Relaxed structures from a DFT study of EtCp adsorbed on Ir(100)

They can include metastable forms and reference structures, such as a clean host or a free molecule. Learned potentials proposed many of the starting structures, and made any amorphous part.

A slab (C7H9Ir80), relaxed in rev-vdW-DF2 with the first 48 atoms held:
96
Lattice="10.9144 0 0 0 10.9144 0 0 0 25" pbc="T T F"
Ir 0 0 6
Ir 2.729 0 6
Ir 5.457 0 6
Ir 8.186 0 6
Ir 0 2.729 6
Ir 2.729 2.729 6
Ir 5.457 2.729 6
Ir 8.186 2.729 6
Ir 0 5.457 6
Ir 2.729 5.457 6
Ir 5.457 5.457 6
Ir 8.186 5.457 6
Ir 0 8.186 6
Ir 2.729 8.186 6
Ir 5.457 8.186 6
Ir 8.186 8.186 6
Ir 1.364 1.364 7.929
Ir 4.093 1.364 7.929
Ir 6.822 1.364 7.929
Ir 9.55 1.364 7.929
Ir 1.364 4.093 7.929
Ir 4.093 4.093 7.929
Ir 6.822 4.093 7.929
Ir 9.55 4.093 7.929
Ir 1.364 6.822 7.929
Ir 4.093 6.822 7.929
Ir 6.822 6.822 7.929
Ir 9.55 6.822 7.929
Ir 1.364 9.55 7.929
Ir 4.093 9.55 7.929
Ir 6.822 9.55 7.929
Ir 9.55 9.55 7.929
Ir 0 0 9.859
Ir 2.729 0 9.859
Ir 5.457 0 9.859
Ir 8.186 0 9.859
Ir 0 2.729 9.859
Ir 2.729 2.729 9.859
Ir 5.457 2.729 9.859
Ir 8.186 2.729 9.859
Ir 0 5.457 9.859
Ir 2.729 5.457 9.859
Ir 5.457 5.457 9.859
Ir 8.186 5.457 9.859
Ir 0 8.186 9.859
Ir 2.729 8.186 9.859
Ir 5.457 8.186 9.859
Ir 8.186 8.186 9.859
Ir 1.358 1.36 11.809
Ir 4.09 1.364 11.808
Ir 6.825 1.367 11.811
Ir 9.549 1.365 11.814
Ir 1.362 4.09 11.823
Ir 4.09 4.099 11.837
Ir 6.805 4.111 11.839
Ir 9.546 4.09 11.813
Ir 1.365 6.821 11.825
Ir 4.101 6.813 11.818
Ir 6.819 6.827 11.839
Ir 9.55 6.823 11.81
Ir 1.364 9.55 11.825
Ir 4.093 9.547 11.825
Ir 6.825 9.552 11.822
Ir 9.554 9.557 11.811
Ir 2.726 0.014 13.641
Ir 5.458 0.016 13.634
Ir 8.185 0.002 13.639
Ir 10.913 0.001 13.638
Ir 2.717 2.707 13.637
Ir 5.456 2.7 13.632
Ir 8.187 2.728 13.637
Ir 10.912 2.728 13.638
Ir 8.212 5.457 13.639
Ir 10.899 5.456 13.636
Ir 8.21 8.194 13.639
Ir 10.901 8.187 13.64
Ir 2.72 5.462 13.676
Ir 2.738 8.17 13.679
Ir 5.452 8.204 13.677
Ir 5.48 5.417 13.778
C 3.348 7.532 15.646
C 3.197 6.034 15.684
C 4.82 7.818 15.685
C 5.509 6.523 15.805
C 4.558 5.446 15.863
H 4.264 3.34 16.143
H 6.808 3.697 16.202
H 6.528 6.449 16.184
H 2.387 5.625 16.302
H 2.701 8.115 16.316
H 5.178 8.669 16.276
C 4.733 4.186 16.681
C 6.162 3.834 17.084
H 4.123 4.33 17.594
H 6.172 2.893 17.651
H 6.609 4.614 17.719

A slab (C7H9Ir80), relaxed in rev-vdW-DF2 with the first 48 atoms held:
96
Lattice="10.9144 0 0 0 10.9144 0 0 0 25" pbc="T T F"
Ir 0 0 6
Ir 2.729 0 6
Ir 5.457 0 6
Ir 8.186 0 6
Ir 0 2.729 6
Ir 2.729 2.729 6
Ir 5.457 2.729 6
Ir 8.186 2.729 6
Ir 0 5.457 6
Ir 2.729 5.457 6
Ir 5.457 5.457 6
Ir 8.186 5.457 6
Ir 0 8.186 6
Ir 2.729 8.186 6
Ir 5.457 8.186 6
Ir 8.186 8.186 6
Ir 1.364 1.364 7.929
Ir 4.093 1.364 7.929
Ir 6.822 1.364 7.929
Ir 9.55 1.364 7.929
Ir 1.364 4.093 7.929
Ir 4.093 4.093 7.929
Ir 6.822 4.093 7.929
Ir 9.55 4.093 7.929
Ir 1.364 6.822 7.929
Ir 4.093 6.822 7.929
Ir 6.822 6.822 7.929
Ir 9.55 6.822 7.929
Ir 1.364 9.55 7.929
Ir 4.093 9.55 7.929
Ir 6.822 9.55 7.929
Ir 9.55 9.55 7.929
Ir 0 0 9.859
Ir 2.729 0 9.859
Ir 5.457 0 9.859
Ir 8.186 0 9.859
Ir 0 2.729 9.859
Ir 2.729 2.729 9.859
Ir 5.457 2.729 9.859
Ir 8.186 2.729 9.859
Ir 0 5.457 9.859
Ir 2.729 5.457 9.859
Ir 5.457 5.457 9.859
Ir 8.186 5.457 9.859
Ir 0 8.186 9.859
Ir 2.729 8.186 9.859
Ir 5.457 8.186 9.859
Ir 8.186 8.186 9.859
Ir 1.358 1.36 11.836
Ir 4.091 1.362 11.809
Ir 6.824 1.365 11.826
Ir 9.555 1.371 11.818
Ir 1.35 4.079 11.836
Ir 4.089 4.096 11.813
Ir 6.822 4.094 11.825
Ir 9.547 4.09 11.84
Ir 1.369 6.818 11.812
Ir 4.091 6.82 11.815
Ir 6.815 6.825 11.811
Ir 9.549 6.822 11.809
Ir 1.367 9.548 11.822
Ir 4.095 9.544 11.81
Ir 6.821 9.55 11.824
Ir 9.551 9.551 11.825
Ir 2.754 2.727 13.637
Ir 5.438 2.728 13.634
Ir 0.001 5.487 13.638
Ir 2.729 5.457 13.641
Ir 5.456 5.458 13.639
Ir 8.177 5.482 13.639
Ir 0 8.171 13.636
Ir 2.729 8.184 13.639
Ir 5.456 8.184 13.638
Ir 8.183 8.172 13.639
Ir 2.75 10.906 13.641
Ir 5.442 10.91 13.639
Ir 8.194 0.01 13.677
Ir 8.163 2.721 13.687
Ir 0.033 2.754 13.747
Ir 10.907 10.901 13.679
C 10.28 0.447 15.681
C 8.786 0.624 15.651
C 8.497 2.105 15.725
C 10.87 1.802 15.779
C 9.816 2.775 15.773
H 0.938 1.976 16.219
H 9.924 3.791 16.155
H 10.693 10.559 16.303
H 8.196 10.888 16.312
H 6.455 2.086 16.382
H 7.236 3.667 16.503
C 7.399 2.588 16.658
C 7.734 2.315 18.132
H 7.869 1.24 18.323
H 8.658 2.832 18.433
H 6.921 2.672 18.779

A slab (C7H9Ir80), relaxed in rev-vdW-DF2 with the first 48 atoms held:
96
Lattice="10.9144 0 0 0 10.9144 0 0 0 25" pbc="T T F"
Ir 0 0 6
Ir 2.729 0 6
Ir 5.457 0 6
Ir 8.186 0 6
Ir 0 2.729 6
Ir 2.729 2.729 6
Ir 5.457 2.729 6
Ir 8.186 2.729 6
Ir 0 5.457 6
Ir 2.729 5.457 6
Ir 5.457 5.457 6
Ir 8.186 5.457 6
Ir 0 8.186 6
Ir 2.729 8.186 6
Ir 5.457 8.186 6
Ir 8.186 8.186 6
Ir 1.364 1.364 7.929
Ir 4.093 1.364 7.929
Ir 6.822 1.364 7.929
Ir 9.55 1.364 7.929
Ir 1.364 4.093 7.929
Ir 4.093 4.093 7.929
Ir 6.822 4.093 7.929
Ir 9.55 4.093 7.929
Ir 1.364 6.822 7.929
Ir 4.093 6.822 7.929
Ir 6.822 6.822 7.929
Ir 9.55 6.822 7.929
Ir 1.364 9.55 7.929
Ir 4.093 9.55 7.929
Ir 6.822 9.55 7.929
Ir 9.55 9.55 7.929
Ir 0 0 9.859
Ir 2.729 0 9.859
Ir 5.457 0 9.859
Ir 8.186 0 9.859
Ir 0 2.729 9.859
Ir 2.729 2.729 9.859
Ir 5.457 2.729 9.859
Ir 8.186 2.729 9.859
Ir 0 5.457 9.859
Ir 2.729 5.457 9.859
Ir 5.457 5.457 9.859
Ir 8.186 5.457 9.859
Ir 0 8.186 9.859
Ir 2.729 8.186 9.859
Ir 5.457 8.186 9.859
Ir 8.186 8.186 9.859
Ir 1.367 1.368 11.812
Ir 4.091 1.365 11.814
Ir 6.815 1.361 11.81
Ir 9.547 1.364 11.809
Ir 1.349 4.11 11.838
Ir 4.089 4.089 11.813
Ir 6.819 4.09 11.822
Ir 9.547 4.098 11.835
Ir 1.362 6.827 11.839
Ir 4.092 6.823 11.81
Ir 6.822 6.822 11.825
Ir 9.558 6.814 11.818
Ir 6.822 9.55 11.825
Ir 9.55 9.547 11.826
Ir 1.368 9.552 11.822
Ir 4.097 9.557 11.811
Ir 0.001 0.016 13.634
Ir 2.729 0.002 13.639
Ir 5.456 0.001 13.638
Ir 8.183 0.014 13.641
Ir 0.001 2.7 13.634
Ir 2.729 2.729 13.639
Ir 5.455 2.728 13.638
Ir 8.174 2.707 13.637
Ir 2.754 5.456 13.639
Ir 5.441 5.456 13.636
Ir 2.754 8.194 13.639
Ir 5.444 8.187 13.64
Ir 8.176 5.461 13.676
Ir 8.195 8.171 13.681
Ir 10.91 8.207 13.68
Ir 0.02 5.419 13.766
C 8.653 6.04 15.683
C 8.803 7.538 15.651
C 10.275 7.827 15.691
C 10.016 5.452 15.832
C 0.052 6.534 15.793
H 9.611 3.383 16.216
H 1.07 6.449 16.175
H 7.846 5.626 16.299
H 8.154 8.12 16.319
H 10.633 8.678 16.281
H 0.377 3.862 16.502
C 10.247 4.189 16.625
C 9.935 4.399 18.115
H 8.884 4.682 18.27
H 10.57 5.187 18.546
H 10.119 3.47 18.673

A slab (C7H9Ir80), relaxed in rev-vdW-DF2 with the first 48 atoms held:
96
Lattice="10.9144 0 0 0 10.9144 0 0 0 25" pbc="T T F"
Ir 0 0 6
Ir 2.729 0 6
Ir 5.457 0 6
Ir 8.186 0 6
Ir 0 2.729 6
Ir 2.729 2.729 6
Ir 5.457 2.729 6
Ir 8.186 2.729 6
Ir 0 5.457 6
Ir 2.729 5.457 6
Ir 5.457 5.457 6
Ir 8.186 5.457 6
Ir 0 8.186 6
Ir 2.729 8.186 6
Ir 5.457 8.186 6
Ir 8.186 8.186 6
Ir 1.364 1.364 7.929
Ir 4.093 1.364 7.929
Ir 6.822 1.364 7.929
Ir 9.55 1.364 7.929
Ir 1.364 4.093 7.929
Ir 4.093 4.093 7.929
Ir 6.822 4.093 7.929
Ir 9.55 4.093 7.929
Ir 1.364 6.822 7.929
Ir 4.093 6.822 7.929
Ir 6.822 6.822 7.929
Ir 9.55 6.822 7.929
Ir 1.364 9.55 7.929
Ir 4.093 9.55 7.929
Ir 6.822 9.55 7.929
Ir 9.55 9.55 7.929
Ir 0 0 9.859
Ir 2.729 0 9.859
Ir 5.457 0 9.859
Ir 8.186 0 9.859
Ir 0 2.729 9.859
Ir 2.729 2.729 9.859
Ir 5.457 2.729 9.859
Ir 8.186 2.729 9.859
Ir 0 5.457 9.859
Ir 2.729 5.457 9.859
Ir 5.457 5.457 9.859
Ir 8.186 5.457 9.859
Ir 0 8.186 9.859
Ir 2.729 8.186 9.859
Ir 5.457 8.186 9.859
Ir 8.186 8.186 9.859
Ir 1.359 1.36 11.838
Ir 4.091 1.362 11.809
Ir 6.824 1.366 11.827
Ir 9.556 1.372 11.818
Ir 1.349 4.077 11.837
Ir 4.088 4.096 11.811
Ir 6.821 4.095 11.825
Ir 9.547 4.089 11.838
Ir 1.368 6.819 11.812
Ir 4.09 6.821 11.814
Ir 6.815 6.825 11.81
Ir 9.548 6.821 11.809
Ir 1.367 9.548 11.822
Ir 4.095 9.544 11.81
Ir 6.821 9.55 11.825
Ir 9.551 9.552 11.825
Ir 2.756 2.728 13.638
Ir 5.44 2.729 13.635
Ir 0.001 5.486 13.637
Ir 2.728 5.457 13.64
Ir 5.452 5.458 13.636
Ir 8.179 5.483 13.639
Ir 0 8.17 13.635
Ir 2.729 8.184 13.639
Ir 5.456 8.184 13.638
Ir 8.183 8.173 13.64
Ir 2.751 10.906 13.64
Ir 5.443 10.911 13.639
Ir 8.195 0.013 13.678
Ir 8.164 2.721 13.69
Ir 10.907 10.898 13.678
Ir 0.03 2.758 13.751
C 8.784 0.64 15.645
C 10.272 0.425 15.681
C 8.531 2.132 15.735
C 10.896 1.76 15.785
C 9.873 2.764 15.784
H 7.156 4.638 16.083
H 0.978 1.908 16.201
H 10.018 3.771 16.174
H 8.177 0.011 16.312
H 10.664 10.52 16.294
H 6.484 2.179 16.369
C 7.455 2.57 16.723
C 7.35 4.065 17.007
H 8.266 4.464 17.467
H 7.668 2.041 17.674
H 6.518 4.263 17.697
